Simulation summary

C10H10BCl2F4Mo [Pmmn] / r²SCAN+rVV10 / heat of formation: -0.7 eV per atom
MnMgCs2H6 [P-3m1, No. 164] / DFT-r2SCAN / heat of formation: -0.3 eV per atom
AgCu4Pt [P-1, No. 2] / DFT-r2SCAN / heat of formation: 0.0 eV per atom
Ti2RbCl8 [P-1, No. 2] / r²SCAN+U+rVV10 / heat of formation: -1.8 eV per atom
KBiMgBr6 [P312] / r²SCAN+rVV10 / heat of formation: -1.4 eV per atom
GaPd5Sc [P4/mmm, No. 123] / DFT-r2SCAN / heat of formation: -0.7 eV per atom
Re2Sr3O9 [R-3m, No. 166] / DFT-r2SCAN / heat of formation: -2.5 eV per atom
Ba5Si2N6 [P212121, No. 19] / DFT-r2SCAN / heat of formation: -1.1 eV per atom
C6H7ClN2O2 [P-1] / r²SCAN+rVV10 / heat of formation: -0.4 eV per atom
YbSeO3Cl [Pnma, No. 62] / DFT-r2SCAN / heat of formation: -2.0 eV per atom
CdPb5Te6 [C2/m, No. 12] / r²SCAN+rVV10 / heat of formation: -0.5 eV per atom
K3PuP2O8 [P21/m, No. 11] / r²SCAN+U / heat of formation: -2.8 eV per atom
SnMoNb14 [P4/mmm, No. 123] / DFT-r2SCAN / heat of formation: 0.0 eV per atom
Al5NiY3 [P-62m, No. 189] / DFT-r2SCAN / heat of formation: -0.6 eV per atom
ScPtIn [Pnma] / DFT-r2SCAN / heat of formation: -1.0 eV per atom
CdPbOF2 [Cmcm, No. 63] / r²SCAN+rVV10 / heat of formation: -2.1 eV per atom
Ca2Ni3AlGe4 [P-4m2] / DFT-r2SCAN / heat of formation: -0.5 eV per atom
GdMgAg2 [Fm-3m] / DFT-r2SCAN / heat of formation: -0.3 eV per atom
RhPt5 [P4/mmm] / DFT-r2SCAN / heat of formation: 0.0 eV per atom
Sr2MnPt4Ge3 [P-4m2] / DFT-r2SCAN / heat of formation: -0.8 eV per atom
Ag2Pd2Y3 [Cmmm, No. 65] / DFT-r2SCAN / heat of formation: -0.6 eV per atom
RhPrGe [Pnma, No. 62] / DFT-r2SCAN / heat of formation: -0.9 eV per atom
HfEuSi2O7 [C2, No. 5] / DFT-r2SCAN / heat of formation: -3.3 eV per atom
Yb2Te5O13 [P-1, No. 2] / r²SCAN+rVV10 / heat of formation: -1.8 eV per atom